Relaxed structures from a DFT study of CoCp(CO)2 adsorbed on hydroxylated monoclinic HfO2(-111), with 2.3 terminal OH and 2.3 bridging OH per nm²

They can include metastable forms and reference structures, such as a clean host or a free molecule. Learned potentials proposed many of the starting structures, and made any amorphous part.

A slab (C7CoH17Hf36O80), relaxed in r2SCAN+rVV10 with the first 45 atoms held:
141
Lattice="11.8704 0 0 -4.9449 11.0328 0 0 0 32" pbc="T T F"
H 5.751 0.775 5.004
H 0.148 4.439 5
H 6.411 8.122 5.001
O 6.536 0.742 5.556
O 0.933 4.409 5.553
O 7.196 8.091 5.554
H 7.313 2.317 5.789
H 1.708 5.995 5.787
H -3.897 9.674 5.787
O 7.827 3.063 6.194
O 2.221 6.74 6.193
O -3.384 10.418 6.194
O 10.59 0.437 6.717
O 4.985 4.115 6.717
O -0.62 7.793 6.717
O 4.18 0.523 6.891
O -1.425 4.201 6.891
O 4.84 7.878 6.891
O 1.743 1.992 7.309
Hf 9.5 2.307 7.263
O 8.008 5.67 7.308
Hf 3.895 5.984 7.263
O 2.403 9.348 7.307
Hf -1.71 9.662 7.263
Hf 6.26 0.164 7.485
O 8.253 0.694 7.528
Hf 3.756 2.563 7.468
Hf 0.655 3.841 7.484
O 2.648 4.372 7.528
Hf -1.849 6.241 7.467
Hf 6.92 7.519 7.484
O -2.957 8.05 7.527
Hf 4.416 9.918 7.467
Hf 0.508 0.409 7.787
Hf 6.774 4.087 7.787
Hf 1.168 7.764 7.787
O 5.817 2.115 8.188
O 0.213 5.793 8.187
O 6.478 9.47 8.187
O -0.555 2.245 8.378
O 5.71 5.923 8.378
O 0.104 9.6 8.378
O 8.502 3.201 8.729
O 2.897 6.879 8.728
O -2.708 10.556 8.728
O 3.698 2.767 9.435
O -1.907 6.442 9.435
O 4.361 10.12 9.434
O 6.613 0.149 9.789
O 1.008 3.825 9.786
O 7.275 7.504 9.79
O 0.207 0.298 9.938
O 6.468 3.975 9.936
O 0.864 7.655 9.943
Hf 5.491 1.977 10.295
Hf -0.113 5.654 10.296
Hf 6.153 9.331 10.294
Hf -0.267 2.276 10.544
Hf 5.996 5.953 10.546
O 4.223 0.413 10.609
O -1.38 4.089 10.619
O 4.886 7.768 10.618
Hf 0.39 9.636 10.567
O 9.626 1.681 10.675
O 4.019 5.358 10.673
O -1.584 9.035 10.686
Hf 8.511 3.493 10.75
Hf 2.905 7.171 10.751
Hf -2.692 10.852 10.753
Hf 8.361 0.12 10.982
Hf 2.755 3.796 10.985
Hf -2.847 7.468 10.987
O 1.771 1.794 11.355
O 8.03 5.465 11.351
O 2.433 9.15 11.351
O 7.233 1.952 11.506
O 1.629 5.628 11.506
O -3.968 9.309 11.509
O 4.551 3.005 11.849
O -1.058 6.671 11.849
O 5.217 10.361 11.842
O -0.277 2.532 12.575
O 5.977 6.2 12.579
O 0.384 9.917 12.596
O 8.8 3.519 12.92
O 3.203 7.193 12.918
O -2.392 10.897 12.936
O 2.423 3.666 13.08
O -3.198 7.314 13.077
O 3.096 11.021 13.075
Hf 1.475 1.681 13.511
Hf 7.732 5.354 13.505
Hf 2.133 9.039 13.496
O 6.264 8.742 13.741
O 5.592 1.394 13.771
Hf 7.589 1.923 13.806
Hf 4.493 3.218 13.812
O -0.006 5.061 13.764
Hf 1.983 5.605 13.805
Hf -1.111 6.884 13.814
Hf -3.611 9.279 13.776
Hf 5.161 10.564 13.803
O 0.249 0.09 14.001
Hf -1.261 3.457 14.031
O 6.508 3.77 14.014
Hf 5.004 7.146 14.038
O 0.906 7.446 13.996
Hf -0.605 10.836 14.108
O -1.543 8.891 14.313
O 9.667 1.567 14.412
O 4.052 5.248 14.424
O 3.258 1.694 14.569
O -2.35 5.326 14.58
O 3.936 9.021 14.552
O 0.413 2.705 15.107
O 6.69 6.394 15.104
O 1.151 10.064 15.072
H 0.942 3.452 15.492
H 7.204 7.164 15.47
H 1.655 10.816 15.487
O 7.327 1.327 15.74
O 1.701 5.002 15.748
O -3.861 8.673 15.716
H 2.522 4.964 16.246
H -3.025 8.567 16.179
H 8.137 1.28 16.255
O -1.101 10.555 16.568
H -2.678 6.224 16.694
O 2.176 7.909 16.951
C -0.91 9.508 17.048
C 1.057 7.967 17.19
H -0.271 5.198 17.326
C -2.084 6.479 17.558
Co -0.599 7.965 17.683
C -0.84 5.913 17.904
H -3.269 8.095 18.55
C -2.393 7.463 18.551
C -0.404 6.508 19.146
C -1.371 7.448 19.554
H 0.521 6.284 19.653
H -1.331 8.072 20.432
